First-principles data

At the HSE06 level, a neutral N vacancy (site 2 of 2) in Y2ScZr3N6 (C2/m) (36-atom cell) shows an electronic density of states near the Fermi level (within about 0.4 eV) of 0.204 states/eV per atom. At the PBEsol level, In substituting for Si in Ba2Pt5Si (I4mm) (1 in 4) shows an electronic density of states near the Fermi level (within about 0.4 eV) of 0.388 states/eV per atom. At the HSE06 level, Ru2GaP (P4/mmm, #123) shows an electronic density of states near the Fermi level (within about 0.4 eV) of 0.170 states/eV per atom. At the r2SCAN level, a neutral missing Zr atom (v_{Zr}) (6-fold site) in Zr3C2 (R-3m, #166) (35-atom supercell) shows an electronic density of states near the Fermi level (within about 0.4 eV) of 0.567 states/eV per atom. According to LDA, Al replacing Pt (Al_{Pt}) in PtCoO2 (R-3m, #166) (substitution level 1/7) (remark: doubtful) has an electronic density of states near the Fermi level (within about 0.4 eV) of 0.298 states/eV per atom. According to LDA, Au replacing Zn (Au_{Zn}) in SrIrZn2 (P6_3/mmc, #194) (substitution level 1/16) has an electronic density of states near the Fermi level (within about 0.4 eV) of 0.491 states/eV per atom. According to N12, Hf2MnAu9 (P4/mmm, #123) has an electronic density of states near the Fermi level (within about 0.4 eV) of 0.924 states/eV per atom, a spin polarization near the Fermi level of -22.70 % and a largest on-site spin moment of 3.957 Bohr magnetons. According to HSE06, Co replacing Sn (Co_{Sn}) in NiAs-type IrSn (16.7% Co-doped) has an electronic density of states near the Fermi level (within about 0.4 eV) of 0.291 states/eV per atom, a spin polarization near the Fermi level of -4.21 %, a net spin magnetisation per cell of 2.887 Bohr magnetons and a largest on-site spin moment of 2.656 Bohr magnetons. According to PBEsol, Cd replacing Ga (Cd_{Ga}) in Ir2ZnGa (Fm-3m, #225) (substitution level 1/8) has an electronic density of states near the Fermi level (within about 0.4 eV) of 0.361 states/eV per atom. According to HSE12s, GaSnBi (Cm, #8) has an electronic density of states near the Fermi level (within about 0.4 eV) of 0.437 states/eV per atom. At the PBEsol level, Pd replacing Ni (Pd_{Ni}) (site 2 of 2) in MgNi2SbO6 (R3, #146) (substitution level 1/8) shows an electronic density of states near the Fermi level (within about 0.4 eV) of 0.243 states/eV per atom, a spin polarization near the Fermi level of 35.74 %, a net spin magnetisation per cell of 11.89 Bohr magnetons and a largest on-site spin moment of 1.309 Bohr magnetons. At the r2SCAN-L level, neutral N at an interstitial site (N_{i}) in BaLaSb (I4/mmm, #139) (30-atom supercell) shows an electronic density of states near the Fermi level (within about 0.4 eV) of 1.047 states/eV per atom. At the r2SCAN level, Si replacing Ge (Si_{Ge}) (4-fold site) in Ca2CuZn4Ge3 (C222, #21) (substitution level 1/9) shows an electronic density of states near the Fermi level (within about 0.4 eV) of 0.248 states/eV per atom. At the PBEsol level, Ti7VSi8 (Pmmm, #47) shows an electronic density of states near the Fermi level (within about 0.4 eV) of 0.625 states/eV per atom. According to BLYP, neutral B at an interstitial site (B_{i}) in Mg8In (I4/mmm, #139) (27-atom supercell) has an electronic density of states near the Fermi level (within about 0.4 eV) of 0.375 states/eV per atom. According to rev-vdW-DF2, Ag replacing Pd (Ag_{Pd}) (site 1 of 3) in Ca2Pd4ZnGe3 (P-4m2, #115) (substitution level 1/16) has an electronic density of states near the Fermi level (within about 0.4 eV) of 0.502 states/eV per atom. At the LDA level, Ag substituting for Au in Pt3Au (Cmmm) (1 in 8) shows an electronic density of states near the Fermi level (within about 0.4 eV) of 1.170 states/eV per atom. At the TPSS level, PdNi3B2 (Fmm2, #42) shows an electronic density of states near the Fermi level (within about 0.4 eV) of 0.595 states/eV per atom. At the r2SCAN+SOC level, Au replacing Ti (Au_{Ti}) in delta′-dititanium nitride (substitution level 1/20) shows an electronic density of states near the Fermi level (within about 0.4 eV) of 0.516 states/eV per atom. According to GAM, TaNi3 (P6_3/mmc, #194) has an electronic density of states near the Fermi level (within about 0.4 eV) of 0.635 states/eV per atom. According to vdW-DF2, a neutral missing Si atom (v_{Si}) (site 2 of 4) in TiNi3Si4 (Pm, #6) (32-atom supercell) has an electronic density of states near the Fermi level (within about 0.4 eV) of 0.568 states/eV per atom. At the HSE06 level, a neutral missing N atom (v_{N}) in Ti3InN (Cmmm, #65) (30-atom supercell) shows an electronic density of states near the Fermi level (within about 0.4 eV) of 0.536 states/eV per atom. According to HISS, a neutral missing Zn atom (Va_{Zn}) (next to 2 V and 10 Zn) in VZn7 (Fm-3m, #225) (32-atom supercell) has an electronic density of states near the Fermi level (within about 0.4 eV) of 0.290 states/eV per atom, a spin polarization near the Fermi level of -12.36 %, a net spin magnetisation per cell of 11.6 Bohr magnetons and a largest on-site spin moment of 2.712 Bohr magnetons. According to r2SCAN+D3(BJ), LaRu2Ga2B (P4/mmm, #123) has an electronic density of states near the Fermi level (within about 0.4 eV) of 0.311 states/eV per atom.